Simulation summary

Q: What does LDA give for neutral F in an interstitial position in hafnium(IV) telluride in #164 (27-atom cell, Hf-rich) (remark: doubtful: it includes the strain energy of another functional's geometry)?
A: The formation energy E_f is -2.63 eV.

Task: estimate the PET-OMat-S (machine-learned potential) result for neutral antisite Zn on the Ir sublattice in Ir2Zn11 in #217 (26-atom cell, Ir-rich).
Answer: formation energy E_f 1.45 eV

Task: estimate the PBE result for a neutral missing Cl atom (6-fold site) in Suzuki-type Li6MgCl8 (30-atom cell, from the pure elements) (remark: doubtful: it includes the strain energy of another functional's geometry).
Answer: formation energy E_f 4.67 eV

Task: estimate the vdW-DF-C09 result for a neutral Zn-on-Cd antisite in BeCdZn2S4 in P3m1 (32-atom cell, from the pure elements) (remark: doubtful: it includes the strain energy of another functional's geometry).
Answer: formation energy E_f -0.68 eV

Task: estimate the PET-OMat-S (machine-learned potential) result for neutral antisite Ni on the Co sublattice in Co3NiFe8 in #221 (24-atom cell, from the pure elements).
Answer: formation energy E_f -0.10 eV

Task: estimate the r2SCAN result for a neutral missing As atom (next to 4 Al) in GaAl2As3 in #156 (24-atom cell, from the pure elements).
Answer: formation energy E_f 4.38 eV

Task: estimate the TPSS result for neutral antisite As on the Ga sublattice in GaAlAs2 in #10 (32-atom cell, from the pure elements) (remark: doubtful: it includes the strain energy of another functional's geometry).
Answer: formation energy E_f 1.60 eV

Q: What does optB86b-vdW give for a neutral missing Se atom (site 3 of 3) in Ga4TeSe3 in #156 (32-atom cell, from the pure elements) (remark: doubtful: it includes the strain energy of another functional's geometry)?
A: The formation energy E_f is 2.90 eV.

Task: estimate the PBEsol result for a neutral missing Zn atom in LaTh3Zn2 in #42 (24-atom cell, from the pure elements).
Answer: formation energy E_f 1.26 eV

Q: What does MACE-MPA-0 (machine-learned potential) give for a neutral N interstitial in hcp Al in P63/mmc (36-atom cell, from the pure elements)?
A: The formation energy E_f is -1.17 eV.

Q: What does PET-OMat-S (machine-learned potential) give for a neutral missing Ru atom in RuFeS4 in #10 (under +1.5% of biaxial strain in the (010) plane (on the ordered crystal's own axes), 24-atom cell, from the pure elements)?
A: The formation energy E_f is 2.03 eV.

Q: What does PBE+D3(BJ) give for a neutral missing O atom (site 5 of 7) in NaBH8O7 in #2 (34-atom cell, from the pure elements)?
A: The formation energy E_f is 3.64 eV.

Task: estimate the PBE result for neutral antisite P on the Ni sublattice (11-fold site) in hexagonal dinickel phosphide (27-atom cell, Ni-rich) (remark: doubtful: it includes the strain energy of another functional's geometry).
Answer: formation energy E_f 4.18 eV

Task: estimate the PBE result for neutral antisite In on the Ga sublattice in ScInGaN3 in #156 (24-atom cell, from the pure elements).
Answer: formation energy E_f 0.79 eV

Q: What does PET-OMat-S (machine-learned potential) give for neutral antisite S on the Ni sublattice in nickel hexathiohypodiphosphate in #12 (30-atom cell, from the pure elements) (remark: doubtful: it includes the strain energy of another functional's geometry)?
A: The formation energy E_f is 2.85 eV.

Q: What does LDA give for neutral antisite Mo on the W sublattice (next to 2 S and 4 Se) in WMoS2Se2 in #8 (24-atom cell, from the pure elements) (remark: doubtful: it includes the strain energy of another functional's geometry)?
A: The formation energy E_f is -0.33 eV.

Task: estimate the vdW-DF-cx result for a neutral missing Ag atom in Li3Ag in #225 (32-atom cell, Ag-rich).
Answer: formation energy E_f 0.81 eV

Task: estimate the MACE-MPA-0 (machine-learned potential) result for a neutral Zr vacancy (site 2 of 2) in Zr2SiGeO8 in I-4 (24-atom cell, from the pure elements).
Answer: formation energy E_f 15.55 eV

Task: estimate the PBE+D3(BJ) result for a neutral missing Se atom (next to 1 Cd and 3 Hg) in Cd3Hg2Se2Te3 in #8 (30-atom cell, from the pure elements) (remark: doubtful: it includes the strain energy of another functional's geometry).
Answer: formation energy E_f 1.34 eV

Q: What does PBE give for a neutral missing Ta atom (site 2 of 4) in Ta4C3 in #160 (28-atom cell, C-rich)?
A: The formation energy E_f is 3.34 eV.

Task: estimate the PBE result for neutral antisite P on the Al sublattice (next to 4 P) in Al4P3As in #115 (under +1.5% of biaxial strain in the (001) plane, 32-atom cell, from the pure elements) (remark: doubtful).
Answer: formation energy E_f 2.87 eV

Q: What does r2SCAN give for neutral antisite S on the Ta sublattice in a sheet of tantalum disulphide (36-atom cell, S-rich) (remark: doubtful)?
A: The formation energy E_f is 1.47 eV.

Task: estimate the r2SCAN result for a neutral native Te interstitial in Mg8S4Se3Te in #156 (48-atom cell, from the pure elements).
Answer: formation energy E_f 1.99 eV

Task: estimate the PBE result for a neutral missing Cu atom in RuCuAl in #69 (24-atom cell, from the pure elements) (remark: doubtful: it includes the strain energy of another functional's geometry).
Answer: formation energy E_f 0.22 eV

Task: estimate the PBE result for a neutral native La interstitial in LaYTa2O8 in #3 (24-atom cell, from the pure elements).
Answer: formation energy E_f 4.16 eV

Task: estimate the PBEsol result for a neutral missing S atom (3-fold site) in InAlS3 in #194 (30-atom cell, from the pure elements).
Answer: formation energy E_f 3.07 eV

Task: estimate the rVV10 result for a neutral W interstitial in NbW2MoS8 in P-6m2 (36-atom cell, from the pure elements) (remark: doubtful: the cells may differ in a second way, such as a distortion that only some of them made, so their differences needn't come from the stated change).
Answer: formation energy E_f 3.41 eV

Q: What does PET-OMAD-S+D3(BJ) (machine-learned potential) give for a neutral missing N atom (next to 6 In) in ScInN2 in #166 (32-atom cell, from the pure elements)?
A: The formation energy E_f is 1.51 eV.

Q: What does PBE+D3(BJ) give for neutral antisite Se on the S sublattice in In4Se3S in #156 (32-atom cell, from the pure elements)?
A: The formation energy E_f is 0.19 eV.

Q: What does MACE-MPA-0 (machine-learned potential) give for a neutral H interstitial in Zn2SSe in R3m (28-atom cell, from the pure elements)?
A: The formation energy E_f is 1.17 eV.

Q: What does PBE give for neutral antisite Ag on the Ni sublattice in 3R-silver nickel oxide (28-atom cell, from the pure elements)?
A: The formation energy E_f is 2.78 eV.

Task: estimate the PBE result for neutral antisite Ge on the Te sublattice in Ge2STe in #6 (32-atom cell, from the pure elements) (remark: doubtful: it includes the strain energy of another functional's geometry).
Answer: formation energy E_f 0.81 eV